Computed values

According to PBEsol on HSE06 geometries, interstitial H (charge +1; 1.5 Å into the amorphous Si3N4 from the interface at the metal face (0001) of Al0.25Ga0.75N; nearest its centre are H at 0.0 Å, N at 1.0 Å and Si at 2.3 Å) in a stack of Si3N4/Al0.25Ga0.75N structure with polar interfaces (remark: atoms' shifts narrowly missed their lab check; one small model of the interface) has an initial-state N 1s binding-energy shift caused by the defect (one atom 1.0 Å from the defect's centre) of 2.34 eV, an initial-state Si 2p binding-energy shift caused by the defect (one atom 2.3 Å from the defect's centre) of 0.92 eV, an initial-state Si 2p binding-energy shift caused by the defect (one atom 2.4 Å from the defect's centre) of 0.87 eV, an initial-state Ga 2p binding-energy shift caused by the defect (one atom 2.5 Å from the defect's centre) of 0.79 eV, an initial-state N 1s binding-energy shift caused by the defect (one atom 2.5 Å from the defect's centre) of 0.50 eV and an initial-state N 1s binding-energy shift caused by the defect (one atom 2.7 Å from the defect's centre) of 0.62 eV. At the transition-state theory on r2SCAN+rVV10 level, the reaction Mo(MeCp)(CO)2(NO) → Mo(MeCp)(CO)(NO)* + CO (Mo(MeCp)(CO)2(NO) = dicarbonyl(methylcyclopentadienyl)(nitrosyl)molybdenum) at a full inhibitor layer of acetylacetone (enol) (bound by Hacac + OH* → C5H7O2* + H2O; 3.6 per nm²), less one molecule per cell, on amorphous Al2O3 with 7.2×10¹⁴ OH/cm² (1.11 nm² cell, gas at 10 Pa) (remark: not checked against measurements; one patch of a glass that a learned potential made; the slab has a lower form; with estimated vibrations) shows a log10 of the net rate per site in s⁻¹, ignoring competing reactions (150 °C) of -20.3, a log10 of the net rate per site in s⁻¹, ignoring competing reactions (250 °C) of -16.9 and a log10 of the net rate per site in s⁻¹, ignoring competing reactions (350 °C) of -14.6.